Task: estimate the PBEsol result for Hg2Cu3 in C2/m.
Answer: density 13.12 g/cm³, mean distance to the nearest neighbour 2.593 Å, lattice constant a 9.506 Å, lattice constant b 2.909 Å, lattice constant c 7.011 Å and β of the conventional cell 129.4 °

Q: What does r2SCAN give for AlGaP₂ in No. 115 (periodic 2/2 multilayer)?
A: The density is 3.227 g/cm³, the mean distance to the nearest neighbour is 2.366 Å, the lattice constant a is 3.866 Å, the lattice constant c is 10.93 Å, the mean distance from Ga to its 4 nearest neighbours is 2.365 Å and the mean distance from Al to its 4 nearest neighbours is 2.369 Å.

Task: estimate the PBEsol result for Hf₂Au₃Ag in No. 99.
Answer: density 16.27 g/cm³, mean distance to the nearest neighbour 2.856 Å, lattice constant a 3.522 Å, lattice constant c 8.684 Å and mean distance from the Hf site to its 10 nearest neighbours 2.887 Å

Task: estimate the r2SCAN result for InBiS₂ in No. 13.
Answer: density 6.246 g/cm³, mean distance to the nearest neighbour 2.641 Å, lattice constant a 8.710 Å, lattice constant b 3.738 Å, lattice constant c 6.539 Å and β of the conventional cell 104.3 °

Q: What does r2SCAN give for Ti₃Rh in No. 223?
A: The density is 6.529 g/cm³, the mean distance to the nearest neighbour is 2.576 Å, the lattice constant a is 5.005 Å and the mean distance from the Ti site to its 14 nearest neighbours is 2.908 Å.

Q: What does r2SCAN give for Ba₂Au₂SnSbGe₄ in No. 38?
A: The density is 7.962 g/cm³, the mean distance to the nearest neighbour is 2.852 Å, the lattice constant a is 6.908 Å, the lattice constant b is 6.887 Å, the lattice constant c is 10.52 Å and the mean distance from the Au site to its 5 nearest neighbours is 2.669 Å.

Task: estimate the r2SCAN result for LaRu₂B₂ in No. 139.
Answer: density 7.489 g/cm³, mean distance to the nearest neighbour 2.304 Å, lattice constant a 4.032 Å, lattice constant c 9.894 Å and mean distance from the B site to its 5 nearest neighbours 2.304 Å

Q: What does PBEsol give for CaMg₆In₂ in No. 123?
A: The density is 3.112 g/cm³, the mean distance to the nearest neighbour is 2.992 Å, the lattice constant a is 4.530 Å, the lattice constant c is 10.81 Å and the mean distance from the Ca site to its 16 nearest neighbours is 3.695 Å.

Task: estimate the PBEsol result for Sc₂GeO in No. 194.
Answer: density 5.068 g/cm³, mean distance to the nearest neighbour 2.358 Å, lattice constant a 3.176 Å, lattice constant c 13.39 Å and mean distance from the O site to its 6 nearest neighbours 2.213 Å

Task: estimate the r2SCAN result for CaYPt₄Zn₂ in No. 187.
Answer: density 11.50 g/cm³, mean distance to the nearest neighbour 2.696 Å, lattice constant a 4.363 Å, lattice constant c 9.109 Å and mean distance from the Zn site to its 6 nearest neighbours 2.617 Å

Q: What does r2SCAN give for MnWV₄ in No. 119?
A: The density is 8.814 g/cm³, the mean distance to the nearest neighbour is 2.584 Å, the mean distance from W to its 16 nearest neighbours is 2.906 Å and the mean distance from Mn to its 16 nearest neighbours is 2.908 Å.

Q: What does r2SCAN give for CuAs in P-3m1?
A: The density is 6.525 g/cm³, the mean distance to the nearest neighbour is 2.383 Å, the lattice constant a is 3.832 Å, the lattice constant c is 5.541 Å and the mean distance from the Cu site to its 3 nearest neighbours is 2.383 Å.